Simulation summary

crystal, functional, remark, result
film of hexagonal Re(0001) on η′-Cu6Sn5(100), r²SCAN+rVV10, -, work of separation 2.95 J/m²; shortest distance across 2.54 Å; contact potential 0.56 eV
BeCu on ZnO(10-10), r2SCAN, -, interface energy -1.81 J/m²
film of cubic TbHg(110) on cubic CdTe(110), r²SCAN+rVV10, -, shortest distance across 2.76 Å; interface dipole -0.55 eV
MoW on amorphous ZrO2, r²SCAN with HSE06 band edges, a learned potential made the glass; doubtful, hole barrier 3.965 eV
CuGa2 on β-Ga2O3(001), r2SCAN, -, interface energy 0.95 J/m²
WSi2(110)/Si(111) contact, HSE06, an idealized interface; the same calculation in r2SCAN failed its lab check, electron barrier 0.44 eV; hole barrier 0.72 eV
Fm-3m KI(110) on F-43m SiC(110), r²SCAN+rVV10, -, work of separation 0.39 J/m²; shortest distance across 2.66 Å; interface dipole -1.75 eV
TiAl(101)/tetragonal zirconia-type ZrO2(101) interface, r²SCAN+rVV10 with HSE06 band edges, -, electron barrier 1.33 eV
LaSi on BP(001), r2SCAN, -, interface energy 0.36 J/m²
Cu(111) on Mo-ended MoB2(0001) (rhombohedral MoB2 structure), r²SCAN+rVV10, -, work of separation 3.87 J/m²; work of adhesion (at most twice the metal's surface energy) 3.71 J/m²; contact angle 0 degrees; spacing 2.21 Å
film of β′-TaRu(110) on tetragonal Nb4O5(101), r²SCAN+rVV10, -, work of separation 3.61 J/m²; shortest distance across 1.97 Å; contact potential 1.41 eV
Zn(0001)/Ti-ended Ti2SnC(0001) interface, r²SCAN+rVV10, -, work of separation 3.39 J/m²; work of adhesion (at most twice the metal's surface energy) 1.15 J/m²; contact angle 0 degrees; spacing 2.14 Å
cubic CaO(100)/orthorhombic AlInN2(010) [wurtzite (10-10)] interface, r²SCAN+rVV10 with HSE06 band edges, -, valence offset (film less substrate) -0.73 eV; conduction offset (film less substrate) 2.07 eV
film of hexagonal TaB2(10-12) on tetragonal ZnP2(001), r²SCAN+rVV10, this method failed a lab check: work of separation, work of separation 2.08 J/m²
InP–amorphous In0.8Ga0.2O1.5 interface, r2SCAN, a learned potential made the glass; this method failed its lab check, insulator density 6.369 g/cm³; insulator's optical permittivity 4.299
P-4m2 AlInAs2(112) [zincblende (110)] on Pna21 MgSiN2(100), r²SCAN+rVV10, -, work of separation 1.28 J/m²; shortest distance across 1.85 Å; interface dipole 0.96 eV
Fm-3m VN(100) on I-42m Cu2HgSiTe4(001), r²SCAN+rVV10, -, shortest distance across 1.97 Å; interface dipole -0.52 eV
AlGaN2(000-1) covered by Hf, r2SCAN, -, interface energy -1.93 J/m²
single-layer WSi2N4 on a Tl(0001) electrode, r²SCAN+rVV10, -, unrelaxed work of separation 0.322 J/m²; spacing 3.433 Å; work function of the contact 3.585 eV; change of vacuum level on adding the sheet -0.322 eV
InxGa1−xAs (x = 0.8125)/AlAs1−xSbx (x = 0.5625) heterostructure (substrate: InP(110)), HSE06 with spin–orbit coupling, -, electron barrier from the first layer into the second 0.879 eV; hole barrier from the first layer into the second 0.060 eV; calculated first layer's gap 0.460 eV; calculated second layer's gap 1.399 eV
"amorphous SiO2/largely crystalline HfO2 with an oxide layer of W, at 3.6×10¹⁴ cations/cm²", r2SCAN, a learned potential made the glass; this method failed its lab check, threshold shift -0.189 V; added thickness 2.286 Å; energy per cation from its crystalline oxide 0.142 eV
crystalline Ta3Mo on amorphous Al2O3 with 7 O/nm² between them, r²SCAN with HSE06 band edges, a learned potential made the glass; doubtful, hole barrier 4.144 eV
"tetragonal CuGaSe2(101)/chalcopyrite MgGeP2(101) interface, fit 2", r²SCAN+rVV10 with HSE06 band edges, this method missed its lab check, valence offset (film less substrate) -0.07 eV; conduction offset (film less substrate) -0.79 eV
GaN(0001) covered by Ni3Sb, r2SCAN, -, interface energy 1.52 J/m²